Within r2SCAN+SOC, the (100) surface of orthorhombic TaIr intermetallic (space group Pmma) (20.6 Å thick layer) is found to have an average DOS within approximately ±0.2 eV of the Fermi level of 0.681 states/eV per atom.
tetragonal Ta3VW4 intermetallic (space group P4/mmm) was studied in LDA, where its average DOS within approximately ±0.2 eV of the Fermi level equals 0.734 states/eV per atom.
The (100) surface of orthorhombic Sr2PbGe2 (strontium lead germanide) (space group Cmmm) (4.0 Å thick layer) was studied in r2SCAN (remark: doubtful), where its average DOS within approximately ±0.2 eV of the Fermi level equals 0.823 states/eV per atom.
The (10-10) surface of trigonal PtNi2Al3 intermetallic (space group P-3m1) (3.6 Å thick layer) was studied in PBEsol (remark: doubtful), where its average DOS within approximately ±0.2 eV of the Fermi level equals 0.617 states/eV per atom.
A (110) film of LaZrPd2 (about 7 Å thick (on the ordered crystal's own axes), with Sc for the outermost La) was studied in r2SCAN (remark: doubtful), where its average DOS within approximately ±0.2 eV of the Fermi level equals 0.808 states/eV per atom.
Within PBEsol, the (110) surface of cubic AuNiSb (gold nickel antimonide) (space group F-43m) (10.6 Å thick layer) (remark: doubtful) is found to have an average DOS within approximately ±0.2 eV of the Fermi level of 0.644 states/eV per atom.
A (001) slab of Fe3Co4 intermetallic (approximately 10 Å thick, {100} in cubic notation, with manganese replacing the outermost cobalt) was studied in r2SCAN, where its average DOS within approximately ±0.2 eV of the Fermi level equals 0.322 states/eV per atom, its spin polarisation in the vicinity of the Fermi level equals -12.89 % and its largest on-site spin moment equals 3.929 Bohr magnetons.
The (001) surface of K2NiF4-type K2CoF4 (space group I4/mmm) (19.6 Å thick layer) was studied in MS-B86bl, where its average DOS within approximately ±0.2 eV of the Fermi level equals 0.568 states/eV per atom, its spin polarisation in the vicinity of the Fermi level equals -100 % and its largest on-site spin moment equals 2.734 Bohr magnetons.
Within PBEsol, the (100) surface of tetragonal ZrPd2Al5 intermetallic (space group I4/mmm) (10.2 Å thick layer) is found to have an average DOS within approximately ±0.2 eV of the Fermi level of 0.382 states/eV per atom.
Within PBEsol, hexagonal UPdIn intermetallic (space group P-62m) is found to have an average DOS within approximately ±0.2 eV of the Fermi level of 2.310 states/eV per atom, a spin polarisation in the vicinity of the Fermi level of 77.10 % and a largest on-site spin moment of 2.039 Bohr magnetons. In experiments on it, the ordered moment is 1.5 μB (ZrNiAl type, single crystal, for U, square-up +-++- structure below 8.5 K, neutron diffraction).
The (010) surface of orthorhombic CuFe2S3 (copper iron sulfide) (space group Pnma) (14.4 Å thick layer) was studied in LDA, where its average DOS within approximately ±0.2 eV of the Fermi level equals 0.714 states/eV per atom.
Within SG4, the (010) surface of orthorhombic Cu2GeS3 (space group Imm2) (11.0 Å thick layer) is found to have an average DOS within approximately ±0.2 eV of the Fermi level of 0.076 states/eV per atom.
trigonal Nb2Se3 (niobium selenide) (space group P3m1) was studied in r2SCAN+D3(BJ), where its average DOS within approximately ±0.2 eV of the Fermi level equals 0.452 states/eV per atom.
Within PBEsol, the (010) surface of monoclinic Sc2FeSi2 (scandium iron silicide) (space group C2/m) (3.9 Å thick layer) is found to have an average DOS within approximately ±0.2 eV of the Fermi level of 0.984 states/eV per atom.
The (100) surface of Y2Au2Bi (space group P4/mbm) (11.8 Å film) was studied in optB88-vdW, where its average DOS within approximately ±0.2 eV of the Fermi level equals 0.686 states/eV per atom.
Within HSE06, a (10-11) film of SrZn2 (about 14 Å thick, with Eu for the outermost Sr) is found to have an average DOS within approximately ±0.2 eV of the Fermi level of 0.609 states/eV per atom, a spin polarisation in the vicinity of the Fermi level of 3.68 % and a largest on-site spin moment of 7.067 Bohr magnetons.
The (11-20) surface of trigonal BaSrPd2P2 (barium strontium palladium phosphide) (space group P-3m1) (4.1 Å thick layer) was studied in HISS, where its average DOS within approximately ±0.2 eV of the Fermi level equals 0.329 states/eV per atom.
The (110) surface of monoclinic CoCr2Te4 (cobalt chromium telluride) (space group C2/m) (11.2 Å thick layer) was studied in PBEsol, where its average DOS within approximately ±0.2 eV of the Fermi level equals 0.570 states/eV per atom, its spin polarisation in the vicinity of the Fermi level equals 31.29 % and its largest on-site spin moment equals 3.277 Bohr magnetons.
The (110) surface of orthorhombic Ta2CN (space group Cmc21) (4.1 Å thick layer) was studied in rev-vdW-DF2, where its average DOS within approximately ±0.2 eV of the Fermi level equals 0.701 states/eV per atom.
Within HSE12s, the (110) surface of Y5Cu4Ga (space group P4/mmm) (9.7 Å film) is found to have an average DOS within approximately ±0.2 eV of the Fermi level of 0.705 states/eV per atom.
Within BEEF-vdW, rhombohedral Ga2Al2N3P (space group R3m) is found to have an average DOS within approximately ±0.2 eV of the Fermi level of 0.080 states/eV per atom.
The (0001) surface of rhombohedral Fe2Co2Al intermetallic (space group R-3m) (8.3 Å thick layer) was studied in r2SCAN, where its average DOS within approximately ±0.2 eV of the Fermi level equals 0.609 states/eV per atom, its spin polarisation in the vicinity of the Fermi level equals -41.62 % and its largest on-site spin moment equals 3.008 Bohr magnetons.
tetragonal BaAg2Bi2 intermetallic (space group P4/nmm) was studied in optB88-vdW, where its average DOS within approximately ±0.2 eV of the Fermi level equals 0.341 states/eV per atom.
Within vdW-DF-cx, a (11-20) slab of CaCu2Al intermetallic (with a thickness of about 10 Å) is found to have an average DOS within approximately ±0.2 eV of the Fermi level of 0.551 states/eV per atom.
The (101) surface of tetragonal Ti4IrRh intermetallic (space group P4/mmm) (11.6 Å thick layer) was studied in SG4, where its average DOS within approximately ±0.2 eV of the Fermi level equals 0.818 states/eV per atom.
Within OFR2, ZrRuIn (space group Cmcm) is found to have an average DOS within approximately ±0.2 eV of the Fermi level of 0.689 states/eV per atom.
The (10-10) surface of hexagonal AuAg5 intermetallic (space group P-62m) (4.3 Å thick layer) was studied in PBEsol (remark: doubtful), where its average DOS within approximately ±0.2 eV of the Fermi level equals 0.340 states/eV per atom.
Within PBEsol, the (100) surface of orthorhombic W2B3 (tungsten boride) (space group Imm2) (12.1 Å thick layer) is found to have an average DOS within approximately ±0.2 eV of the Fermi level of 0.257 states/eV per atom.
The (100) surface of monoclinic BaCaCuO3 (barium calcium copper oxide) (space group C2/m) (18.6 Å thick layer) was studied in HSE06, where its average DOS within approximately ±0.2 eV of the Fermi level equals 0.087 states/eV per atom.
The (100) surface of orthorhombic Ba2In intermetallic (space group Pnma) (15.7 Å thick layer) was studied in PBEsol, where its average DOS within approximately ±0.2 eV of the Fermi level equals 1.268 states/eV per atom.
Within vdW-DF3-opt1, a (001) slab of CaIn2Ir4Ge4 (calcium indium iridium germanide) (thickness: approx. 13 Å, indexing: ordered cell, substitution: Pb for outermost Ge) is found to have an average DOS within approximately ±0.2 eV of the Fermi level of 0.415 states/eV per atom.
The (11-20) surface of BaGdO2 (space group R-3m) (7.1 Å film) was studied in r2SCAN, where its average DOS within approximately ±0.2 eV of the Fermi level equals 0.316 states/eV per atom, its spin polarisation in the vicinity of the Fermi level equals 31.85 % and its largest on-site spin moment equals 6.905 Bohr magnetons.